Computed values

Calculations on InB3N4 in No. 215 (at a pressure of 12 GPa) with DFT-r2SCAN yield a softest optical mode frequency at q = 0 (negative if unstable) of 281.2 cm⁻¹, a κl,avg (300 K) of 19.93 W/m·K and a κl,avg (300 K, no isotope scattering) of 20.12 W/m·K. With DFT-r2SCAN, we obtain for IrN2 in P21/c (+0.75% uniaxial strain along [100]) a softest optical mode frequency at q = 0 (negative if unstable) of 175.1 cm⁻¹. With vdW-DF2, we obtain for the sodium calcium scandium fluoride NaCaScF6 in No. 143 a computed band gap of 5.87 eV. Calculations on K2HgGeSe4 in No. 121 with AM05 yield an atomic volume of 28.2 A^3/atom. With DFT (LDA), we obtain for the Co-Mn-Ni compound CoMn3Ni4 in No. 123 (under uniaxial strain of +2.4% in the [110] direction) (remark: not the ground state) a DOS within ~0.2 eV of EF of 1.529 states/eV per atom, a near-EF spin polarization of 1.64 % and a largest local spin magnetic moment μ_spin of 1.648 Bohr magnetons. Calculations on the calcium zinc oxide Ca2Zn3O5 in No. 160 with PBE0 yield a computed band gap of 3.60 eV. Calculations on CuHg2AlTeS3 in No. 1 with DFT-r2SCAN yield a volumetric mass density of 6.198 g/cm^3, a mean NN distance of 2.390 Å, a lattice constant a of 5.810 Å, a cell parameter along the b axis of 5.849 Å, a c-axis length of 6.914 Å and an Al-site bond length averaged over the 4 nearest neighbours of 2.360 Å. With TPSS, we obtain for the barium strontium silver phosphide BaSrAg2P2 in No. 164 a computed minimum vertical band gap of 0.292 eV. With DFT-HSE06, we obtain for BaCaIrAgN in No. 74 (+1% biaxial strain in (001), no Poisson relaxation) a computed band gap of 0.00 eV. Calculations on the Hf-V-Al-In compound HfV2Al2In2 in No. 44 with DFT-HSE06 yield a bulk modulus B of 128 GPa. Calculations on AuCu3-type YTl3 in Pm-3m with HSEsol yield a computed band gap of 0.00 eV. Experiment gives it a band gap of 0 eV (L1_2, a metal, no gap). With MN15, we obtain for the sodium calcium arsenide NaCaAs in No. 216 (in the unit cell of NaCaP) a computed band gap of 3.42 eV.